Simulation summary

- elementary step CO2* + * → CO* + O* on Ir(111): RPBE//rev-vdW-DF2 transition-state energy relative to the gas-phase reactant 1.09 eV
- c-elemental silicon, Mo interstitial, net spin moment: 1 μB for charge +1, 0 μB for charge 0: r2SCAN + one-dimensional multiphonon theory with HSE06 coupling (remark: the carrier changes its orbital on the way; from an extrapolated curve; other routes probably dominate; such values missed their lab check badly, and real capture can be far faster) hole-capture cross section of the 0 charge state at 300 K, direct multiphonon process 3.1e-15 cm²
- gas-phase reaction [Ga(nPr)3]2 → 2 Ga(nPr)3: ωB97M-V//PBE0-D3(BJ) enthalpy of dissociation at 298 K 14.9 kJ mol⁻¹, reaction Gibbs free energy at 298 K and 1 bar -36 kJ mol⁻¹, reaction Gibbs free energy at 500 K and 1 bar -74 kJ mol⁻¹, reaction Gibbs free energy at 700 K and 1 bar -112 kJ mol⁻¹
- Si2CN4 [Aea2], Gd on Si's site, with chemical potentials relative to the elements of -4.99 eV for Gd and -2.98 eV for Si: r2SCAN with HSE06 band edges + a polaron self-interaction correction (remark: the host itself is unstable; the chemical potentials are unsure; not converged with the cell's size; the guest's 4f shell is frozen; not checked against measurements) energy of formation for net charge 0 with the electron chemical potential at the VBM 3.69 eV
- CH4 adsorbed on bare monoclinic HfO2(-111), coverage 0.76 per nm², intact: RPBE-D3//r2SCAN+rVV10 adsorption energy, negative when adsorption is favourable -0.22 eV
- gas-phase reaction Y(OiPr)3 + H2O → Y(OH)(OiPr)2 + iPrOH: CCSD(T)//PBE0-D3(BJ) (remark: not checked against measurements; the saddle lies below the separated products; the reactants first form a complex; the barrier from the reactants' complex may be much higher) ΔH‡ (298 K), one step, relative to separated reactants -81.4 kJ mol⁻¹
- α-quartz SiO2(0001) slab at a geminal hydroxyl coverage of 9.7 OH/nm², etch step (*O)SiF3 + NH3(g) → *OH + SiF3(NH2)(g) (NH3 breaking the last Si-O back bond; once the site has reacted with 1 HF), 1.44 nm² supercell: transition-state theory on rev-vdW-DF2//r2SCAN+rVV10 (remark: r2SCAN+rVV10 missed its lab check on barriers; a higher saddle may lie on the way; the products lie above the transition state) log₁₀ of the barrier-crossing rate (s⁻¹ per free site) from the gas phase at 250 °C and 1 Torr -2.8, log₁₀ of the barrier-crossing rate (s⁻¹ per free site) from the gas phase at 600 °C and 1 Torr -0.7, base-10 logarithm of the first-order rate constant in s⁻¹ for reaction of the adsorbed reactant at 25 °C -8.0, base-10 logarithm of the first-order rate constant in s⁻¹ for reaction of the adsorbed reactant at 250 °C 0.7, base-10 logarithm of the first-order rate constant in s⁻¹ for reaction of the adsorbed reactant at 600 °C 5.2
- MoSi2 [I4/mmm], Fe on Si's site: RPBE (remark: not checked against measurements) E_f − E_f,min for Fe sites, Mo-rich limit bounded by zero native defect formation energy 0.00 eV, E_f − E_f,min for Fe sites, Si-rich limit bounded by zero native defect formation energy 5.15 eV, formation energy relative to the most stable Fe site, at the midpoint of the chemical potential range 1.13 eV
- N dangling bond (backed by two Si) with added H near the interface of SiO2 on Si3N4, within non-crystalline Si3N4, 6.6 Å from interface no. 2: hybrid DFT (HSE06) (remark: one site in one model) net spin magnetic moment in charge state +2 0.00 μB
- Ru(PF2)(PF3) adsorbed on Ru(0001): optB88-vdW//rev-vdW-DF2 (remark: the same calculation in rev-vdW-DF2 missed its lab check) energy of formation from Ru(s), HF(g), PH3(g) and H2(g) -4.87 eV
- a bilayer of WSSe (Se-W-S from the bottom) on WSSe (S-W-Se from the bottom) midway between AbA BcB and AbA CaC stacking, sites lettered from the bottom, anions in capitals, in an applied vertical field D/ε0, positive upward, atoms held fixed: rev-vdW-DF2 (remark: not checked against measurements) ΔE_tot w.r.t. AbA BcB stacking at an applied E-field of -2 V/nm 14.79 meV per unit cell, ΔE_tot w.r.t. AbA BcB stacking at an applied E-field of -1 V/nm 14.60 meV per unit cell, ΔE_tot w.r.t. AbA BcB stacking at an applied E-field of -0.4 V/nm 14.49 meV per unit cell, ΔE_tot w.r.t. AbA BcB stacking at an applied E-field of 0 V/nm 14.41 meV per unit cell, ΔE_tot w.r.t. AbA BcB stacking at an applied E-field of 0.4 V/nm 14.33 meV per unit cell, ΔE_tot w.r.t. AbA BcB stacking at an applied E-field of 1 V/nm 14.21 meV per unit cell
- amorphous Al2O3 with 7.2 OH per nm², reaction HfCp2Me2 → Hf(C5H5)2Me* + Me* (HfCp2Me2 = bis(cyclopentadienyl)dimethylhafnium), 1.11 nm² cell: r2SCAN+rVV10 (remark: one patch of a glass that a learned potential made; other bonds change too; the slab has a lower form) Bader partial charge on the reacting Al atom in the transition-state structure 2.56 e, Bader partial charge on the reacting O atom in the transition-state structure -1.38 e, Bader partial charge on the reacting Hf atom in the transition-state structure 2.20 e, Bader partial charge on the reacting C atom in the transition-state structure -0.67 e